First-principles data

Calculations on grain-boundary diffusion of C along the (11-21)[1-100] symmetric tilt boundary of hcp Ru with RPBE (remark: the same calculation in r2SCAN missed its lab check) yield a carbon interstitial migration energy in the [1-100] direction of 1.04 eV and a carbon interstitial migration energy in the [11-2-6] direction of 1.04 eV.
With DFT-r2SCAN, we obtain for C diffusion along the coincidence interface of Ru(0001) with Ti-terminated TiN(111) (matched at 16:13 surface cells, rotated by 13.9°, TiN strained by 0.3% and 0.3%) (remark: this method missed its lab check; an idealized interface) a carbon interstitial migration energy in the [2-1-10] direction of 2.56 eV and a carbon interstitial migration energy in the [01-10] direction of 2.56 eV.
With RPBE, we obtain for C diffusion along the coincidence interface of Mo(110) with bcc Ta(110) (CSL-type match of 9:8 surface cells, in-plane rotation 19.5°, Ta strain 1.1% and 1.1%) (remark: the same calculation in r2SCAN missed its lab check; an idealized interface; metastable, as the host can rebuild around the defect; the defect probably lies lower away from the interface; an atom of the conductor has entered the other material) a carbon interstitial migration energy in the [-111] direction of 1.30 eV and a carbon interstitial migration energy in the [1-12] direction of 1.30 eV.